PET-OMat-S (machine-learned potential) gives TaTi2N3 (R32) a formation energy of -1.42 eV/atom. DFT (PBE) predicts that TiNiSi4 (R-3m) has a formation energy of -0.33 eV/atom. MACE-MPA-0 (machine-learned potential) gives CsYHf2O6 (P4/mmm) a formation energy of -3.25 eV/atom. DFT (PBE) predicts that Ga2B3N3Sb2 (Cm) has a formation energy of 0.06 eV/atom. DFT (PBE) gives Tb5Fe4Sb4 (R3m) a formation energy of -0.32 eV/atom. PW91 gives TaGe2 (Pnma) (remark: doubtful: it includes the strain energy of another functional's geometry) a formation energy of -0.14 eV/atom. DFT-LDA predicts that ordered SnSi1.5Ge1.5C (R3m) (remark: doubtful: it includes the strain energy of another functional's geometry) has a formation energy of 0.43 eV/atom. DFT (PBE) predicts that V5Cd2C3 (R-3m) has a formation energy of -0.34 eV/atom. DFT (PBEsol) predicts that MnSnTa2O8 (C2/m) (FM) has a formation energy of -2.21 eV/atom. DFT (r2SCAN) gives TlBGaAl2As5 (R3m) a formation energy of -0.16 eV/atom. PBE+U gives ScMn4O8 (P6_3mc) a formation energy of -2.30 eV/atom. MACE-MPA-0 (machine-learned potential) gives ThIrZn (P-62m) a formation energy of -0.75 eV/atom. PBE+U predicts that Ca5Fe2V3O14 (P1) has a formation energy of -2.74 eV/atom. DFT (PBE) gives TaSbO5 (Pmmm) a formation energy of -1.82 eV/atom. DFT (r2SCAN) predicts that IrCu3Al8 (C222) has a formation energy of -0.30 eV/atom. MACE-MPA-0 (machine-learned potential) predicts that Ag9In2Ga (P2/m) (remark: doubtful) has a formation energy of -0.04 eV/atom.